{"compound": "the aqueous cleavage of the Si-N bond of Si(NH2)F2-N(SiH3)2 (a cluster model of silicon nitride) by HO2⁻ (keeping its O-O bond)", "system": "3 further explicit waters, etchant at 1 mol/L, an alternative to the lowest path found, associative path", "method": "r2SCAN-D4/SMD//B3LYP-D4", "remark": "this method missed its lab check; rough, as a constrained structure stands in for a saddle; ωB97M-V's Si-N barriers are far below those from measured etch rates", "effective activation Gibbs energy at 25 °C (maximum rise above the lowest preceding minimum, reactants included) [kJ/mol]": 48.5}
{"compound": "the aqueous cleavage of the Si-Si bond of SiH3-SiH3 (a cluster model of silicon) by water", "system": "no further explicit waters, etchant at 1 mol/L, direct path with no adduct", "method": "r2SCAN-D4/SMD//B3LYP-D4", "remark": "this method missed its lab check", "effective activation Gibbs energy at 25 °C (maximum rise above the lowest preceding minimum, reactants included) [kJ/mol]": 173.5, "log10 of the per-bond transition state theory rate in s⁻¹ at 25 °C in pure H2O": -17.6}